Computed values

[r2SCAN+rVV10] zincblende InN, Ru replacing In (Ru_In), 1 in every 16 substituted (remark: doubtful): energy of substitution = 2.6 eV